DD-r²SCAN + one-dimensional multiphonon theory with HSE06 coupling predicts that the Sn–vacancy complex (SnGa–VGa) in IGZO (space group #10) (no cation disorder, net spin moment 1 μB in charge state +1 and 2 μB in charge state 0, charge state +1 being a metastable configuration) (remark: may be a broken-symmetry spin state; one charge is never the lowest (negative U); the spin is unsure; from an extrapolated curve; other routes probably dominate; such values missed their lab check badly, and real capture can be far faster) has a direct multiphonon capture cross-section at 300 K (hole capture at charge 0) of 9.9e-17 cm².
HSE06 + one-dimensional multiphonon theory gives Mg on Al's site next to interstitial H in wurtzite AlN (space group P63mc) (net spin 0 μB at charge 0 and 1 μB at charge -1, in a metastable form at charge -1) (remark: one charge is never the lowest (negative U); one vibration describes it poorly; other routes probably dominate; such values missed their lab check badly, and real capture can be far faster) a direct multiphonon capture cross-section at 300 K (hole capture at charge -1) of 1e-17 cm², a direct multiphonon capture cross-section at 150 K (hole capture at charge -1) of 1.4e-17 cm², a direct multiphonon capture cross-section at 450 K (hole capture at charge -1) of 1.4e-17 cm², a direct multiphonon capture coefficient at 300 K (hole capture at charge -1) of 9.5e-11 cm³/s and an activation energy of the capture cross-section near 300 K (hole capture at charge -1) of 0.01 eV.